Simulation summary

We ran RPBE-D3(0) on r²SCAN+rVV10 geometries on an isolated F atom on suspended monolayer h-BN with one B monovacancy (in the landing configuration) and found that its size of the largest atomic moment that opposes the main one (in its PAW sphere) is 0.54 μB and its size of the largest atomic moment (in its PAW sphere) is 0.54 μB.
When one Cl2 molecule on free-standing graphene with a six-atom hole (one ring) whose 6 rim atoms are replaced by O (dissociated) is calculated with RPBE-D3(0) on r²SCAN+rVV10 geometries (remark: some fragments have no bond to the sheet; one such state, which may not be the lowest), the size of the largest atomic moment that opposes the main one (in its PAW sphere) is 0.14 μB and the size of the largest atomic moment (in its PAW sphere) is 0.14 μB.